First-principles data

- Ca3Pd2In3Ge (space group P-62m), (10-10) surface, 6.6 Å film: r²SCAN surface energy σ 0.91 J/m²
- Co3In2O8(110) (space group C2/m), 14.8 Å thick film: PBEsol surface energy σ 1.36 J/m²
- ScTl2SbTe4 (space group P2/m), Hg substituting for Sb, 1 in 4: LDA calculated E_gap (HOMO-LUMO) 0.000 eV
- Ba2AuO2Br (space group R-3m): HSE06 unit-cell edge length a 4.323 Å, c-axis length 30.21 Å, density 5.947 g/cm3, average nearest-neighbor distance ⟨dNN⟩ 2.435 Å, shortest interatomic contact 1.999 Å
- TaMo3Ge7Si (space group Pm), Hf substituting for Mo (next to 9 Ge), 1 in 6: r²SCAN electronic DOS in a window of about ±0.4 eV centered on the Fermi energy 0.322 states/eV per atom
- Pt5Pd (space group P2/m): r²SCAN atomic volume 15.4 Å3/atom
- HfGe3O8 (space group P2/m), Ag substituting for Ge (site 2 of 2), 1 in 12: WC (remark: doubtful: it includes the strain energy of another functional's geometry) energy of substitution 6.56 eV
- NaBa2RuO6 (space group Fm-3m): SevenNet-l3i5 (machine-learned potential) compression modulus 83 GPa
- barium vanadium sulfide, film, in (110) orientation,, thickness ≈ 11 Å, Se substituted for the outermost S: PBEsol WF 3.56 eV
- K2Cu2Si3C (space group I4mm): rVV10 (remark: doubtful: it includes the strain energy of another functional's geometry) formation energy referenced to the P4/mmm phases of KCuC2 and KCuSi2 130.0 meV per atom
- wolframite indium tantalate (space group P2/c), Pt substitutional on In, 12.5% Pt doping: r2SCAN+D3(BJ)-ATM (remark: doubtful) calculated largest gap near EF 1.350 eV
- Au4Ag3In2, (001) film, about 8 Å thick (on the ordered crystal's own axes), with Ni for the outermost Ag: HSE06 calculated band gap 0.00 eV
- La3Zn2Ga (space group Cmmm): PET-OMAD-S (machine-learned potential) (remark: doubtful: it relaxed to a cell whose proportions differ from the given one's by over 8%) atomic volume 24.9 Å3/atom
- Ba4Ta2O9 (space group P63/m), In substitutional on Ta, 1 in every 4 substituted: r2SCAN+D3(BJ) total spin magnetic moment of the cell 2 μB, max. atomic spin moment ms 0.565 μB
- RbK2Bi (space group P-6m2), Sr substitutional on K (next to 3 Bi and 6 K), 1 in every 12 substituted: PBEsol (remark: doubtful: the moment doesn't fit the electron count, so bands are partly filled on this k-mesh) total spin magnetic moment of the cell 0.501 μB, max. atomic spin moment ms 0.060 μB
- La2FeIn8 (space group P4/mmm), Y substitutional on La, 1 in every 8 substituted: r²SCAN (remark: not the ground state) electronic DOS in a window of about ±0.4 eV centered on the Fermi energy 0.487 states/eV per atom, degree of spin polarisation around EF -12.81 %, total spin magnetic moment of the cell 9.71 μB, max. atomic spin moment ms 2.629 μB
- Sr5Cu3 (space group Fmmm): HSE06 electronic DOS in a window of about ±0.4 eV centered on the Fermi energy 0.583 states/eV per atom
- ordered InP0.5Sb0.5 (space group Pm), Al substitutional on In (site 4 of 6), 1 in every 12 substituted: PBEsol energy of substitution -0.40 eV
- In2BiSbO4 (space group P2/m): SevenNet-0 (machine-learned potential) formation energy referenced to the R-3m phases of InBiO2 and InSbO2 1.436 meV per atom
- Ba2La4As3N2(101) (space group I4/mmm), 14.3 Å thick film: r²SCAN surface energy σ 0.70 J/m²
- LaAuS2(010) (space group C2/m), 6.9 Å thick film: HSE06 calculated band gap 2.33 eV
- La2ScInO6(010) (space group P21/c), 8.5 Å thick film: HSE06 calculated lowest direct bandgap 4.065 eV
- CaYAgAl (space group F-43m): PBEsol atomic volume 23.7 Å3/atom
- Zn3Al4Ga (space group R-3m): HSE06 (remark: doubtful: the cell and its end members may not have kept one structure) formation energy referenced to the R-3m phases of Zn3Ga5 and Zn3Al5 -0.139 meV per atom
- Ti6Nb3Fe2Co (space group Cmmm): AM05 electronic DOS in a window of about ±0.4 eV centered on the Fermi energy 0.965 states/eV per atom, degree of spin polarisation around EF 1.53 %, max. atomic spin moment ms 0.210 μB
- AgIn5, film, in (110) orientation,, thickness ≈ 9 Å, Cd substituted for the outermost In: HSE06 WF 4.00 eV
- Ca2FeN2(001) (space group C2/m), 11.2 Å thick film: HSE06 (remark: not the ground state; doubtful) calculated band gap 1.12 eV
- K3Na3Bi2 (space group P3m1), (11-20) surface, 8.4 Å film: HSEsol (remark: doubtful: it includes the strain energy of another functional's geometry) surface energy σ 0.31 J/m²
- ScHf2Co4Si4 (space group C2/m), neutral Sc antisite on the Hf site, 33-atom host supercell: TASK electronic DOS in a window of about ±0.4 eV centered on the Fermi energy 0.573 states/eV per atom
- InAl4N2P3 (space group R3m): HSE12s+SOC calculated band gap 0.58 eV
- yttrium niobate (space group P2/c), neutral Nb interstitial, 24-atom host supercell: PBEsol+DMFT maximum long-time d-shell magnetic moment in the paramagnetic phase 0.495 μB, max. instantaneous d moment 1.548 μB
- SnHg3S4 (space group P-43m): rev-vdW-DF2 calculated band gap 0.26 eV